DFT results

At the harmonic transition-state theory on rev-vdW-DF2 level, the surface reaction HCOOH(ads) → CHOH(ads) + O(ads) on Cp-covered Mo(110) (2.3 Cp nm⁻²) (slab cell with a surface area of 1.75 nm²) (remark: this method missed its lab check on clean surfaces' barriers; the barrier may be too high, as the path starts above the reactants' lowest state) shows a log10(k$_{1}$/s⁻¹), forward step, T = 200 °C of 8.3, a log10(k$_{1}$/s⁻¹), forward step, T = 300 °C of 9.1, a log10(k$_{1}$/s⁻¹), forward step, T = 400 °C of 9.7 and a log10 of the reverse reaction rate per site in s⁻¹ at unit coverages and 300 °C of -2.6.
At the harmonic transition-state theory on RPBE//rev-vdW-DF2 level, HF(ads) → F(ads) + H(ads) over Ru(0001) at 3.9 nm⁻² CO precoverage (slab cell with a surface area of 1.02 nm²) (remark: the reactant is unbound in this method, so this means little) shows a log10(k$_{1}$/s⁻¹), forward step, T = 200 °C of 9.8, a log10(k$_{1}$/s⁻¹), forward step, T = 300 °C of 10.4 and a log10(k$_{1}$/s⁻¹), forward step, T = 400 °C of 10.8.